Simulation summary

According to r2SCAN, MoPt2S4SeTe in #1 (remark: doubtful: it includes the strain energy of another functional's geometry) has a mixing energy relative to MoPt2Se5Te and MoPt2S5Te in the Cm structure of -4.224 meV/atom.

At the HSE06 level, MoPt2S3Se2Te in #1 (remark: doubtful: it includes the strain energy of another functional's geometry) shows a mixing energy relative to MoPt2Se5Te and MoPt2S5Te in the Cm structure of -0.781 meV/atom.